Computed values

Calculations on a surface Ru atom (bonded to O and 9 Ru, and to C of the adsorbate; 1.1 Å below the adsorbate-free surface's top heavy atom; one of 2 alike) beside intact adsorbed CF2 on Ru(0001) with a quarter monolayer of atomic oxygen adsorbed at hcp hollows in a (2×2) arrangement (coverage 0.99 per nm²) with r2SCAN on r2SCAN+rVV10 geometries (remark: at best metastable, as a reacted form is lower) yield a ground-state Bader charge of Ru of 0.32 e and a net Bader charge of the core-ionized ruthenium atom, core-hole charge included of -0.01 e.
Calculations on a Zn atom (bonded to 4 O at 1.97 to 2.03 Å) in amorphous In-Ga-Zn oxide (In:Ga:Zn = 2:1:1) (defect-free, quenched sample 8) with LAK on r2SCAN geometries (remark: such values missed their lab check; a learned potential made the glass) yield a ⁶⁷Zn quadrupolar coupling constant C_Q of 23.2 MHz.
With rev-vdW-DF2, we obtain for an ordered monolayer of the alcohol C10H5F17O (R-OH → RO* + H*, R = 1H,1H,2H,2H-perfluorodecyl, H* on a surface anion) on clean (101) facet of anatase-phase TiO2 (2.07 molecules per nm², 2 per cell) a number of gauche torsions along the tails, Ng of 0 per cell, a mean number of adsorbate–substrate bonds of 1 per molecule and a mean d(O_mol–Ti_surf) of 1.81 angstrom.
Calculations on Pt(Zr) in monoclinic zirconia (charge -3, spin 1/2, about C1 symmetry, nucleus: O with 4 Zr at 2.10 to 2.30 Å, 4.63 Å from the atom with the most spin) with DD-PBE0 on HSE06 geometries (remark: this charge is never the stable one) yield a ¹⁷O isotropic hyperfine coupling constant of -4.44 MHz, an anisotropic part b of the ¹⁷O hyperfine interaction (A∥ = a_iso + 2b) of -1.15 MHz, a ¹⁷O NQCC of -0.75 MHz and an atomic spin population (Voronoi partitioning) of 0.008 electrons.
With LAK on r2SCAN geometries, we obtain for a Zn atom (bonded to 4 O; 3.74 Å from the defect) at an O vacancy (charge 0; the missing O was bonded to 1 Ga and 3 Zn; nearest metals Zn at 1.5 Å, Zn at 1.6 Å, Zn at 1.6 Å, Ga at 2.6 Å and Zn at 3.2 Å) in Ga-Zn-O in the amorphous phase (Ga:Zn at. ratio 1:5) (remark: such values missed their lab check; a learned potential made the glass) a ⁶⁷Zn quadrupolar coupling constant C_Q of -29.8 MHz.
Calculations on the F(O)–V(Ge) complex in α-quartz germanium dioxide (charge 0, spin 1/2, about C1 symmetry, nucleus: Ge with 4 O at 1.73 to 1.74 Å, 4.39 Å from the atom with the most spin) with HSE (remark: the isotropic part lacks core polarization) yield an isotropic hyperfine coupling A_iso of the ⁷³Ge nucleus of 0.84 MHz and an anisotropic ⁷³Ge hyperfine coupling constant b (A∥ = a + 2b) of -0.01 MHz.
With r2SCAN molecular dynamics, we obtain for the recoil ejection of AlF from the surface of rearranged form of amorphous Al2O3 with F, then modified (O replaced by 2 F: 1.8 per nm²) (kick along the outward normal to the group AlF as a whole, which has 1 Al-O and 3 Al-F bonds to the surface and whose Al lies 1.46 Å below the highest atom, 1.11 nm² cell at 0 K, one trajectory after a recoil of 13.15 eV, the departing fragment being the kicked atoms with any ligands that hung on them, less any that have broken away) (remark: a learned potential made the glass) a kinetic energy of the departing fragment along the surface normal at t = 7.32 fs of 11.43 eV, a kinetic energy of the departing fragment along the surface normal at t = 15.04 fs of 8.47 eV, a kinetic energy of the departing fragment along the surface normal at t = 23.94 fs of 5.53 eV, a kinetic energy of the departing fragment along the surface normal at t = 38.11 fs of 2.40 eV, a kinetic energy of the departing fragment along the surface normal at t = 55.69 fs of 1.53 eV and a kinetic energy of the departing fragment along the surface normal at t = 76.81 fs of 1.05 eV.
Calculations on the C(i)–C(i) complex in 4H-silicon carbide (P63mc) (in its lowest form at each charge) with DD-r2SCAN (remark: not checked against measurements) yield a minimum principal component of the elastic dipole tensor for q = 0 (positive = expansive) of 12.5 eV, a second-largest principal component of the elastic dipole tensor for charge state 0 (positive if the defect expands the lattice) of 17.2 eV and a highest principal component of the elastic dipole tensor, P_max (charge state 0, positive for expansion of the host) of 65.7 eV.
With r2SCAN ΔSCF on HSE06 geometries, we obtain for a Hf atom (bonded to 6 O at 1.92 to 2.71 Å and 1 Si at 2.60 Å; 2.2 Å from the defect's centre; 1.2 Å into the orthorhombic Hf0.5Zr0.5O2 from the interface) at an O vacancy (charge -2; 0.4 Å into the orthorhombic Hf0.5Zr0.5O2 from the interface) in a stack of orthorhombic Hf0.5Zr0.5O2(100) slab supported on non-crystalline SiO2 (remark: atoms' shifts narrowly missed their lab check; one small model of the interface; the alloy is an ordered stand-in; the frozen core made Hf's shifts 21% too large in test molecules) a XPS binding-energy shift of Hf 4f from the same atom's defect-free value of -1.63 eV.
With HSE, we obtain for Mn(i) in zircon (ZrSiO4) (remark: a lower state may be missing; less sure for a partly filled d or f shell; a charge may not be stable; the carriers may be the host's own; the host's gap may be too narrow; this method missed its lab check) a (0/−3) defect level above the top of the valence band of 6.29 eV and a (0/−3) defect level below the bottom of the conduction band of 0.17 eV.
With PBEsol on r2SCAN geometries, we obtain for Cr migration by the vacancy mechanism in NiAl (Pm-3m) (on Al's site, paired with a vacancy of Al, rich limits set by the pure elements or spontaneous vacancies, ignoring other compounds) (remark: the same calculation in r2SCAN missed its lab check; diffusion in real samples may be far faster) an activation energy of diffusion with equilibrium vacancies, Ni-rich of 3.23 eV and an activation energy of diffusion with equilibrium vacancies, Al-rich of 4.35 eV.
With r²SCAN, we obtain for a free-standing (110) slab, 1.01 nm thick, of Nb3Al (triniobium aluminide) (Pm-3n) (11 atomic layers, both faces Nb-terminated and cut 0.92 Å above the next Al layer) (remark: not checked against measurements; magnetic here, unlike the bulk, perhaps spuriously) an energy per atom relative to the bulk crystal at 0 K (excess atoms referenced to Al metal) of 0.436 eV atom⁻¹ and a surface energy per nominal area at 0 K (excess atoms referenced to Al metal) of 2.00 J m⁻².
With HISS, we obtain for the Ca(Hf)–V(O) complex in monoclinic hafnium oxide (P21/c) (on the O site with 3 Hf neighbours at a mean 2.08 Å, net spin 0 μB at charge +2 and 1 μB at charge +1, in a metastable form at charge +2) (remark: may be a broken-symmetry spin state; one charge is never the lowest (negative U); the host itself traps this carrier about as well; this method missed its lab check) a (+2/+1) defect level above the top of the valence band of 0.77 eV and a (+2/+1) defect level below the bottom of the conduction band of 5.81 eV.
With LAK ΔSCF on r2SCAN geometries, we obtain for an O atom (neighbours Ga at 1.92 Å (which has 5 O), Ga at 1.95 Å (3 O), Zn at 2.04 Å (4 O), Ga at 2.14 Å (6 O); 2.47 Å from the defect) at an O vacancy holding two H (charge 0; as two H on metals; the missing O was bonded to 1 In, 1 Ga and 1 Zn; nearest metals Ga at 1.7 Å, Zn at 2.1 Å, In at 2.3 Å, Ga at 3.3 Å and Ga at 3.7 Å) in a-InGaZnO (In:Ga:Zn = 1:4:1) (remark: not checked against measurements; a learned potential made the glass) a ΔEB(O 1s) with respect to the pristine-film O average of 0.52 eV.
With DD-PBE0 on HSE06 geometries, we obtain for the Ge(Si)–K(i) complex in low quartz (silica) (charge 0, spin 1/2, about C1 symmetry, nucleus: Ge with 4 O at 1.83 to 1.90 Å, part of the defect and with the most spin) (remark: this charge is never the stable one; the isotropic part lacks core polarization) an isotropic hyperfine coupling A_iso of the ⁷³Ge nucleus of -833 MHz and an anisotropic ⁷³Ge hyperfine coupling constant b (A∥ = a + 2b) of -14.7 MHz.
With r2SCAN+rVV10, we obtain for the reaction N2H4(g) → N2H3* + H* (dissociative adsorption; N2H3 goes to the In atom and H to the N atom) at two top atoms that face each other across a trough (bare In and bare N) on bare InN(10-10) surface (1.61 nm² cell) a transition-state Bader charge of the reacting In atom of 1.53 e and a transition-state Bader charge of the reacting H atom of 0.49 e.
Calculations on K(In) in cubic indium phosphide (F-43m) (charge -2, K relaxed off the site) with PBEsol (partly with r2SCAN force constants) + T-matrix (remark: not checked against measurements; the defect's scattering is probably a little low; a charged defect's resonance can depend on the cell's size) yield a lowest resonant phonon-scattering frequency, sharp or broad, from the scattering phase shifts of 1.3 THz.
Calculations on CHCHCHCH* on Hf/N-terminated HfN(100) with optB88-vdW//rev-vdW-DF2 (remark: the same calculation in rev-vdW-DF2 missed its lab check) yield a formation energy with CH4(g) and H2(g) as reference states of 3.86 eV.
Calculations on a Ga atom (bonded to 3 N at 1.97 to 2.08 Å and 1 Ga at 2.66 Å; 1.8 Å from the defect's centre; 6.1 Å into the GaN from the interface at the Ga face (0001) of GaN) at an N vacancy (charge -1; 6.2 Å into the GaN from the interface at the N face (000-1) of GaN) in a stack of coherently strained Al0.25Ga0.75N on GaN(0001) with r2SCAN ΔSCF on HSE06 geometries (remark: atoms' shifts narrowly missed their lab check; one small model of the interface; the alloy is an ordered stand-in) yield a XPS binding-energy shift of Ga 2p from the same atom's defect-free value of -0.85 eV.
Calculations on a surface Cu atom (bonded to H and 7 Cu, and to Si of the adsorbate; 0.1 Å above the adsorbate-free surface's top heavy atom; one of 2 alike) beside the adsorbed product of the step SiH2Cl2 → SiH2Cl* + Cl* on bare Cu(110) (coverage 0.93 per nm²) with r2SCAN on r2SCAN+rVV10 geometries (remark: the product may have lower forms) yield a ground-state Bader charge of Cu of 0.06 e and a net Bader charge of the core-ionized copper atom, core-hole charge included of 0.54 e.
With r2SCAN+rVV10//rev-vdW-DF2, we obtain for SiH3N(CH3)2(ads) → SiH2N(CH3)2(ads) + H(ads) on Si-terminated CoSi2(111), PF3-precovered at 1.8 nm⁻² (1.12 nm² cell) (remark: the same calculation in rev-vdW-DF2 missed its lab check on clean surfaces' barriers; any barrier to entering the layer is left out) a transition-state energy relative to the gas-phase reactant of -0.57 eV.
With HSE06-D3(BJ)//r2SCAN+rVV10, we obtain for the reaction N-Zr(NEtMe)3* + NH3 + NH3 → N-Zr(NH2)(NEtMe)2* + HNEtMe + NH3 (co-reactant's ligand exchange; following N-H* + Zr(NEtMe)4 → N-Zr(NEtMe)3* + HNEtMe; the grafted Zr is bonded to one NH and one NH2 of the surface) on β-Si3N4(0001) with 6.0 NH2 and 6.0 NH per nm² (1.50 nm² cell) (remark: r2SCAN+rVV10 missed its lab check on barriers; a higher saddle may lie on the way) a forward barrier from the adsorbed state of 1.37 eV, a relative energy of the TS (separated reactants = 0) of 0.39 eV and a reverse barrier from the adsorbed products of 0.69 eV.
With LAK on r2SCAN+rVV10 geometries, we obtain for 2H-MoSe2 (P63/mmc) substitutionally doped with rhenium to 6.7×10²⁰ cm⁻³ (4.17% of the molybdenum sites) (bulk layered crystal, periodic array of neutral dopants, at the undoped r2SCAN+rVV10 lattice, no spin-orbit coupling) (remark: not checked against measurements) an energy of the electron valley a fraction 0.25 from K toward H, referenced to the CBM, undoped host of 0.172 eV, a doped-minus-undoped energy of the conduction valley at 0.25 of the way from K to H relative to the conduction band edge of -0.003 eV, a depth of the K valence valley below the VBM, undoped host of 0.315 eV and a Δ depth of the K valence valley below the valence band edge, doped vs. undoped of -0.003 eV.
Calculations on Rh(CH2CHCH2)(CH2CHCH) on the Al/Rh-terminated (110) surface of RhAl at an initial I coverage of 3.0 atoms nm⁻² (1.01 nm² cell) with optB88-vdW//rev-vdW-DF2 (remark: the same calculation in rev-vdW-DF2 missed its lab check on clean surfaces) yield a formation energy relative to Rh(s), CH4(g) and H2(g) of 5.27 eV and a ΔE_ads relative to the clean surface (positive = weaker adsorption) of 0.24 eV.